{"compound": "MgZn₂SeTe₂", "space_group": "P3m1, No. 156", "system": "neutral H in an interstitial position (Hᵢ), 24-atom host supercell, chemical potentials taken from the elemental phases", "method": "HSE06", "remark": "doubtful: it includes the strain energy of another functional's geometry", "E_form [eV]": 2.1}
{"compound": "Pd3Se2", "space_group": "Cmcm", "method": "MACE-MPA-0 (machine-learned potential)", "lowest zone-centre optic mode frequency (negative when imaginary) [cm^-1]": -49.49}
{"compound": "Sr3CaRu2O9", "space_group": "P21/c", "method": "PBEsol+DMFT", "remark": "not the ground state", "maximum PM-phase persistent d-shell moment [Bohr magnetons]": 2.322, "largest instantaneous d-shell moment m_inst [Bohr magnetons]": 2.648}
{"compound": "BaCaSn", "space_group": "Pnma", "system": "(010) surface, 7.9 Å film", "method": "HSE06", "calculated band gap E_g [eV]": 0.3}